Simulation summary

## clean C54-TiSi₂(001) surface, reaction Ru(cymene)(chd) → Ru(cymene)* + chd* (with further changes of bonds; Ru(cymene)(chd) = (1,3-cyclohexadiene)(p-cymene)ruthenium), supercell area of 1.57 nm²
rev-vdW-DF2//r2SCAN+rVV10 results
remark: r2SCAN+rVV10 missed its lab check on barriers; a higher saddle may lie on the way; the adsorbed molecule has a nearly broken bond; the slab has a lower form
activation energy E_a referenced to the adsorbed state: 0.73 eV

## β-Si₃N₄(0001) surface with 6.0 NH₂ and 6.0 NH groups per nm², O atom (in C6H15O3Si; bonded to C and Si; accepting an H bond from N; one of 3 alike) of the adsorbed product of the step N-H* + Si(OEt)4 → N-Si(OEt)3* + EtOH, surface coverage 0.67 nm⁻²
PBEsol ΔSCF on r2SCAN+rVV10 geometries results
remark: not checked against measurements; the product may have lower forms
O 1s core-level shift relative to O bonded to C and Si in gas-phase TEOS: -1.25 eV

## p(2×2)-O/Ir(111) (0.25 ML, fcc hollow), C atom (in C9H15Pt; bonded to 3 H and Pt; 5.4 Å above the adsorbate-free surface's top heavy atom) of the adsorbed product of the step Pt(MeCp)Me3 → C9H15Pt* + H* (Pt(MeCp)Me3 dissociates at a C-H bond of the ring's methyl), surface coverage 0.98 nm⁻²
r2SCAN+rVV10 results
remark: the product may have lower forms
length of the C–H bond: 1.09 Å
length of the C–Pt bond: 2.05 Å

## a free-standing (011) film of 8 cation layers cut from polar orthorhombic (Pca21) ZrO2, polar axis c, with 1 × (O added as a peroxide) on each face per 38 Å² cell, faces named by its polarization as cut
r2SCAN on r2SCAN+rVV10 geometries results
remark: not checked against measurements; the film left that phase as it relaxed, and what it became depends on the search
surface excess energy per unit area relative to the parent crystal and gaseous O₂ at 0 K, averaged over both sides: 1.379 J/m^2
E_rel w.r.t. monoclinic P21/c bulk and O₂(g) at 0 K: 457.0 meV per cation
vacuum level on the side the polarization points toward minus that on the opposite side: -0.01 eV

## interstitial H near the interface of SiO2 on the polar faces of 4H-SiC, 2.0 Å into the amorphous SiO2 from interface 2, the C face, (000-1), of 4H-SiC against SiO2, bonded to 1 O at charge +1, bonded to 1 C at charge -1
HISS results
remark: one site in one model; a metastable level in HSE06; the H stays a proton, with its electrons on the stack's own atoms; its depth differs with its charge; the same calculation in HSE06 missed its lab check
0/-1 CTL referenced to the 4H-SiC VBM: 1.70 eV

## adsorbate-free W(110) surface, ordered monolayer of the thiol C4H10S (R-SH → RS* + ½ H2, R = butyl)
BEEF-vdW on rev-vdW-DF2 geometries results
remark: this kind of calculation missed its lab check
most favourable monolayer density in terms of energy per molecule (of 3.54, 4.04 and 4.72): 4.04 molecules/nm²

## a shorted capacitor of tetragonal (P4mm) KNbO3 (001) between LaO-ended LaNiO3(001) electrodes, 17 cation planes thick, ending in NbO2, cubic perovskite LaNiO3 strained to fit the film, abrupt single-domain model, planes counted from the interface that the polarization points away from
r2SCAN+rVV10 results
remark: not checked against measurements
layer-resolved out-of-plane cation–anion polar shift (cation layer 7): 0.11 Å
layer-resolved out-of-plane cation–anion polar shift (cation layer 8): 0.06 Å
layer-resolved out-of-plane cation–anion polar shift (cation layer 9): 0.08 Å
layer-resolved out-of-plane cation–anion polar shift (cation layer 10): 0.04 Å
layer-resolved out-of-plane cation–anion polar shift (cation layer 11): 0.02 Å
layer-resolved out-of-plane cation–anion polar shift (cation layer 12): 0.00 Å

## gaseous TaMeCl3⁺, singlet, cation of: trichloro(methyl)tantalum
ωB97X-D3(BJ) results
Ta–C distance: 2.068 Å
tantalum–chlorine distance (centre to ligand): 2.208 Å
minimum C-Ta-Cl angle: 105 °
widest C–Ta–Cl angle: 106 °
Cl-Ta-Cl bond angle: 113 °

## isolated Sb⁰–Pt⁰ atom pair, lowest state found, head-on (180° c.m. scattering), c.m. energies
scalar-relativistic MP2 results
remark: not checked against measurements
minimum interatomic separation R_min in a collision at 300 eV: 1.016 Å

## HF* → F* + H* on F-precovered Mo(110) (7.1 F atoms/nm²), A = 1.12 nm²
RPBE//rev-vdW-DF2 results
remark: the layer rearranges into a higher form than its reference, and a lower one may exist
reverse barrier height, E_b,rev, from products at infinite separation on the surface: 1.54 eV

## dissociation of adsorbed O₂ into 2 adsorbed O atoms on Rh(111)
r2SCAN+rVV10//rev-vdW-DF2 results
remark: not checked against measurements; the slab's lower magnetic state isn't used
energy change of the surface reaction, each species adsorbed on its own: -2.93 eV

## bare α-Al2O3(0001), ordered monolayer of the sulfonic acid C6H6O3S (R-SO3H → RSO3* + H*, R = phenyl, H* on a surface anion), 2.56 molecules per nm², 1 per cell
optB88-vdW on rev-vdW-DF2 geometries results
remark: this kind of calculation missed its lab check; such changes were mostly too negative
WF shift vs. uncoated substrate (flat-band vacuum-level step): 0.24 eV

## interstitial hydrogen in an amorphous Al₂O₃ stack between TiN(001) electrodes, interface 1, 1.1 Å from the electrode's surface plane, 8.6×10¹³ /cm²
PBEsol results
remark: one site in one model
defect-induced gain in Bader electrons of the electrode: 0.34
q_B(H), the net Bader charge: 0.37 e

## one Ru atom on a free-standing trigonal-prismatic (1H) MoS₂ monolayer missing two adjacent S atoms from its upper face, landing site when arriving from above
r2SCAN+rVV10 results
remark: this method missed its lab check
height above the mid-plane of the sheet: 1.91 Å

## cobalt disilicide in Fm-3m, Geᵢ
PBEsol + defect scattering theory results
remark: not checked against measurements
dilute-limit defect resistivity per at.%: 5.79 μΩ cm per at.%

## interstitial K atom in borosilicate glass with a B:Si ratio of 4:15, q = +1, mean over supercells
r2SCAN results
remark: the glass is a bond-switching model
Bader charge of K in the initial-state minimum before the hop: 0.92 e
net spin moment at the initial site of the migration path: 0 Bohr magnetons
closest-atom distance from K at the starting site for migration: 2.75 Å
strain energy of the glass in the initial state of migration: 0.30 eV

## SiHF(a) → SiH(a) + F(a) on the Ru(0001) facet
harmonic transition-state theory on RPBE//rev-vdW-DF2 results
remark: the barrier may be far too high, as the path may not begin at the reactant's lowest pose
log10(k_rev/s⁻¹) at 300 °C, per site at unit coverages: 9.9

## amorphous SiO2 with 4.1 OH per nm², band of the symmetric N-C stretch of CH3 bonded to N (mixed with the rock of CH3 bonded to N; one mode per cell) at the reacting site after the step O-H* + O-Hf(C5H5)(NMe2)2* → (O)2Hf(C5H5)(NMe2)* + HNMe2 (earlier: HfCp(NMe2)3 binds at O-H and loses NMe2 as HNMe2), 1.5 nm² cell
r2SCAN+rVV10 results
remark: such values missed their lab check in r2SCAN+rVV10; one small patch, and a learned potential made the glass; the product may have lower forms
wave number (harmonic): 926 cm^-1
harmonic frequency with H replaced by D: 818 cm^-1

## gaseous tris(isopropylcyclopentadienyl)lanthanum (La(iPrCp)3), C atom (bonded to 3 C and La; one of 3 alike), single molecule in vacuum
PBEsol ΔSCF on r2SCAN+rVV10 geometries results
remark: its lab check passed, but lacked some of these elements
binding energy E_b of the carbon 1s level with respect to the vacuum level on a scale anchored to one measured peak: 289.53 eV
C 1s core-level shift with respect to C bound to 4 H atoms in gaseous CH₄: -1.31 eV

## hydroxylated m-HfO₂(-111) surface (OH coverage: 2.3 nm⁻² terminal, 2.3 nm⁻² bridging), band of the rock of CH3 bonded to Si (mixed with the antisymmetric Si-C stretch of CH3 bonded to Si; the 3rd highest in wavenumber of 3 such; 3 modes per cell) at the reacting site after the step O-H* + SiMe3Cl → O-SiMe3* + HCl, simulation cell of 1.3 nm²
r2SCAN+rVV10 results
remark: such values missed their lab check in r2SCAN+rVV10; the product may have lower forms
intensity-weighted average harmonic wavenumber: 679 cm^-1
harmonic frequency with H replaced by D: 542 cm^-1

## aluminium nitride, Moᵢ
r2SCAN with HSE06 band edges results
remark: a lower state may be missing; a further charge may be stable; a charge may not be stable; the guest may have taken a host atom's site
highest stable charge state: 5 e

## beta-gallia in C2/m, Liᵢ-C(O) associate, ground-state structure at each charge state q
HSE06 results
remark: its two charges lie on unlike sites or axes; not checked against measurements
ε(+1/-1) − E_VBM at ΔV/V = -1.5% (hydrostatic): 3.359 eV
ε(+1/-1) − E_VBM at ΔV/V = +1.5% (hydrostatic): 3.288 eV
thermodynamic transition level ε(+1/-1) relative to the valence band maximum under -2% biaxial strain in the (001) plane: 3.223 eV
thermodynamic transition level ε(+1/-1) relative to the valence band maximum under +2% biaxial strain in the (001) plane: 3.312 eV
defect level E(+1/-1) − E_v, uniaxially stressed along [100] to -1% strain: 3.309 eV
defect level E(+1/-1) − E_v, uniaxially stressed along [100] to +1% strain: 3.334 eV

## reaction Rh(Me-amd)(CO)2* → Rh(Me-amd)(CO)* + CO* on Si-terminated MnP-type RhSi(011) (axes b < a < c), Me-amd: N,N'-dimethylacetamidinate
rev-vdW-DF2 results
remark: this method puts whole depositions too far uphill
energy change of the surface reaction, each species adsorbed on its own: -0.14 eV

## InGaZnO₄:Ge (R3m) at a doping concentration of 7.7×10²⁰ cm⁻³ (6.25% of In replaced), non-SOC calculation, crystal with distinct Ga and Zn layers, ordered array of charge-neutral dopants, undoped lattice constants from r2SCAN
TASK on r2SCAN geometries results
remark: the same calculation in HSE06 missed its lab check
rigid-band blue shift of the absorption edge of the undoped host at the same electron density: 0.922 eV
optical effective mass of the undoped host in the rigid-band approximation at the same electron concentration: 0.402 m₀
unscreened plasma energy of the undoped host in the rigid-band approximation at the same electron concentration: 1.62 eV

## gallium(III) arsenide, Znᵢ
DD-RSH-CAM results
remark: a lower state may be missing; this method missed its lab check on levels
ZPL for capture of a valence-band hole (initial charge state +1): 1.05 eV
Franck–Condon shift for hole capture at charge +1: 0.11 eV
PL peak position for radiative hole capture by the +1 charge state: 0.94 eV
FWHM at 300 K of the luminescence from hole capture by a centre of charge +1: 0.18 eV

## [Ce(NH₂OH)(H₂O)₇]3+ in water, dodecahedral, doublet, ligand bound by 1 O on N, protonated at amine N; ligand, in any protonation state: hydroxylamine
ωB97M-V/SMD//B3LYP-D4 with 12 explicit outer waters results
net intrinsic atomic orbital charge of the outer-sphere water molecules: 0.59 e

## TaAl3 in I4/mmm, D022 structure, in tension along [001], other stresses relaxed
r2SCAN results
tensile Cauchy stress σ at a strain of 15%: 29.0 GPa

## the gas-phase dissociation InMe(SiH3) → InMe + SiH3
PBE0-D3(BJ)//ωB97X-D3(BJ) results
remark: not checked against measurements
bond cleavage energy at 0 K: 1.15 eV

## dissociation of surface-bound cyclo[C(CHCH₃)CHCHCHCH] into cyclo[C(CHCH₃)CCHCHCH]* and H* on NiSi₂(111) terminated by Si
harmonic transition-state theory on r2SCAN+rVV10//rev-vdW-DF2 results
remark: the same calculation in rev-vdW-DF2 missed its lab check on barriers
log₁₀ of the forward rate constant k_f (s⁻¹) at 200 °C: -2.4
log₁₀ of the forward rate constant k_f (s⁻¹) at 300 °C: 0.3
log₁₀ of the forward rate constant k_f (s⁻¹) at 400 °C: 2.2
log10(k_rev/s⁻¹) at 300 °C, per site at unit coverages: 3.3
log₁₀ of the surface reaction probability per collision from the gas phase at 300 °C: 0.0

## a-InGaZnO₄, O atom (bonded to 1 In, 2 Ga and 1 Zn at 1.87 to 2.27 Å), non-defective cell, melt-quench realization 6
LAK on r2SCAN geometries results
remark: such values missed their lab check; a learned potential made the glass
¹⁷O NMR quadrupolar coupling parameter C_Q: 2.66 MHz

## fragmentation of an isolated Co(CO)₂ molecule into Co(CO)⁻ and CO upon electron attachment
ωB97M-V//ωB97X-D3(BJ) results
remark: not checked against measurements; the double hybrid and the other functionals disagree; spin-contaminated
0 K thermochemical limit for the reaction: 0.98 eV

## gas-phase reaction Rh(acac)(cod) → Rh(cod) + acac, acac: acetylacetonate, cod: 1,5-cyclooctadiene
a collision-limit estimate on ωB97M-V//PBE0-D3(BJ) with Lindemann falloff results
remark: not checked against measurements
log k upper limit (base 10, k in s⁻¹) at 300 °C and 100 Pa N₂: -16.3